First-principles data

- Cu2As in Fm-3m: r2SCAN+rVV10 density 7.49 g/cm³, cohesive energy of the solid 3.76 eV atom⁻¹, density of states at the Fermi level 0.376 per eV per atom
- monoclinic Mo$_{3}$O$_{19}$V$_{4}$ in P2$_{1}$/m: r2SCAN+rVV10 shear modulus μ 43 GPa, elastic modulus (E) 107 GPa